DFT results

Q: What does r2SCAN on r2SCAN+rVV10 geometries give for an O atom (in OS; bonded to S, and to Zr of the surface) of reacted SOCl2 (split into OS (on O and Zr), HCl (with H from the slab, on Zr) and Cl (on Zr)) on hydroxyl-covered monoclinic ZrO2(-111) with a bridging OH density of 4.5 × 10¹⁴ cm⁻² (areal coverage of 0.75 per square nanometer) (remark: other products may be lower)?
A: The ground-state partial charge on O from Bader analysis is -1.31 e, the QTAIM charge of O in the presence of the core hole, including the hole's charge is -0.76 e and the Bader electron gain ΔN of the adsorbate in response to core ionization (overestimates the transferred charge) is 0.37.

Q: What does r2SCAN on r2SCAN+rVV10 geometries give for an O atom (in C12H21O5Ti; bonded to 2 O) of the adsorbed product of the step O-Ti(C5Me5)(OMe)2* + O3 → O-Ti(OMe)2(C5Me5O3)* (earlier: Ti(C5Me5)(OMe)3 binds at O-H and loses OMe as MeOH) on (101) surface of α-cristobalite SiO2 with a single-silanol density of 4.9 nm⁻² (areal coverage of 0.61 per square nanometer) (remark: the product may have lower forms)?
A: The ground-state partial charge on O from Bader analysis is -0.06 e.

Task: estimate the DFT-r2SCAN result for Sn at the Hf position neighboring Ta at the Hf position in m-HfO2 (charge state +1).
Answer: Bader partial charge q on one oxygen atom lying 1.1 Å from the defect center -1.26 e, Bader partial charge q on one oxygen atom lying 1.5 Å from the defect center -1.30 e, Bader partial charge q on one oxygen atom lying 2.5 Å from the defect center -1.25 e, Bader partial charge q on one oxygen atom lying 2.6 Å from the defect center -1.33 e, avg. Bader charge (2 O sites, 2.8 Å from defect center) -1.34 e and Bader partial charge q on one oxygen atom lying 3.0 Å from the defect center -1.26 e

Task: estimate the DFT-r2SCAN result for Tc on Mg's site in MgO (space group Fm-3m) (charge -1, atom: O with 5 Mg at 1.98 to 2.08 Å and 1 Tc at 2.25 Å, 2.2 Å from the defect).
Answer: ground-state q_Bader(O) -1.60 e and Δq_Bader(O) relative to the pristine bulk 0.07 e

Q: What does DFT-r2SCAN give for Hf on Al's site next to Zr on Al's site in alpha-Al2O3 (space group R-3c) (charge 0)?
A: The avg. Bader charge (3 O sites, 1.7 Å from defect center) is -1.54 e, the avg. Bader charge (6 O sites, 2.9 Å from defect center) is -1.59 e, the avg. Bader charge (5 Al sites, 3.0 Å from defect center) is 2.51 e, the avg. Bader charge (2 O sites, 4.6 Å from defect center) is -1.68 e and the avg. Bader charge (3 O sites, 5.9 Å from defect center) is -1.67 e.

Task: estimate the r2SCAN on r2SCAN+rVV10 geometries result for a surface O atom (bonded to 3 Zn, and to Si of the adsorbate; 0.1 Å above the adsorbate-free surface's top heavy atom) beside the adsorbed product of the step SiH(NMe2)3 → SiH(NMe2)2* + NMe2* on bare wurtzite ZnO(10-10) (coverage 0.75 per nm²) (remark: the product may have lower forms).
Answer: ground-state partial charge on O from Bader analysis -1.50 e and QTAIM charge of O in the presence of the core hole, including the hole's charge -0.91 e

Q: What does r2SCAN on r2SCAN+rVV10 geometries give for a surface O atom (bonded to 3 La, and to Hf of the adsorbate; 0.2 Å above the adsorbate-free surface's top heavy atom) beside intact adsorbed Hf(NMe2)4 on clean h-La2O3(0001) surface (areal coverage of 0.83 per square nanometer) (remark: a little less sure, as it converged slowly)?
A: The QTAIM charge of O in the presence of the core hole, including the hole's charge is -0.85 e.